Simulation summary

- Ag diffusion in bulk Ir: RPBE (remark: the same calculation in r2SCAN missed its lab check) activation energy for diffusion (including any defect formation energy) 3.78 eV
- monoclinic ZrO2 in P21/c, interstitial O, net spin 0 μB at charge +2 and 1 μB at charge +1: r2SCAN meta-GGA (remark: one charge is never the lowest (negative U)) ΔQ in the one-dimensional configuration coordinate diagram (+2/+1) 4.01 amu^½ Å, ΔR_max between charge states +2 and +1 0.52 Å
- (0001) face of beta-Si3N4 carrying 6.0 NH2 sites and 6.0 NH sites per nm², band of the Si-N stretch of NH bonded to Mo and Si (mixed with the Si-N stretch of NH2 bonded to Si; Mo-N stretch of NH bonded to Mo and Si; one mode per cell) at the reacting site after the step N-H* + Mo(NtBu)2(NMe2)2 → N-Mo(NtBu)2(NMe2)* + HNMe2, supercell cross-section 1.5 nm²: rev-vdW-DF2 (remark: the product may have lower forms) mean bond distance of the stretching bonds 1.742 Å
- bare Ru(0001), band of the antisymmetric deformation of CH3 bonded to N (the lower in wavenumber of 2 such; 2 modes per cell) at the reacting site before the step NMe2* → NMe* + CH3* (earlier: NMe2 is adsorbed alone), 1.0 nm² cell: DFT (PBEsol) (remark: not checked against measurements) IR intensity per cell from the dynamic dipole normal to the surface 0.0 km/mol
- P-4m2 phase of GaAlAs2 with carbon substituted for 3.12% of its aluminum atoms (3.4×10²⁰ dopants per cm³), non-SOC calculation, ordered alloy host at its undoped r2SCAN lattice constants, periodic neutral impurity array: LAK on r²SCAN geometries (remark: not checked against measurements) C character at the bottom of the conduction band 1.5 %, conduction band edge spin splitting (minority minus majority) 0.019 eV
- ferroelectric orthorhombic HfO2, Y on the Hf site (Y_{Hf}), charge 0, spin 1/2, about C1 symmetry, nucleus: Hf with 7 O at 2.09 to 2.21 Å, 2.13 Å from the atom with the most spin: HSE06 hybrid DFT (remark: a lower, rearranged state exists; the defect's images may have set the spin's place; the electron may be partly the host's own) net unpaired spin inside the atomic Voronoi polyhedron -0.008 electrons, p-projected spin magnetization within the atom's PAW sphere -0.001 electrons, d contribution to the site's PAW-sphere spin magnetisation -0.008 electrons
- a shorted capacitor of polar (Pca21) Hf0.5Zr0.5O2 (111) between Ir(111) electrodes, 6 cation planes thick, ordered alloy, fcc Ir strained to fit the film, abrupt single-domain model, polarization counted from cubic fluorite, with 1/2 O removed and 1/2 N added for each outermost cation at its top interface, polarized away from the top interface: LDA on r²SCAN+rVV10 geometries (remark: not checked against measurements) n-type Schottky barrier shift at the top interface with respect to the stoichiometric case -0.13 eV
- germanium (110) surface, fully hydrogen-terminated with one H per top Ge atom, after adsorbing 0.7 HF per nm², 1.36 nm^2 surface supercell: r²SCAN+rVV10 (remark: a rebuilt layer, which a real surface needn't reach) avg. Bader partial charge, added F on 1 Ge -0.73 e, d(F-Ge), mean for added F bonded to 1 Ge 1.764 Å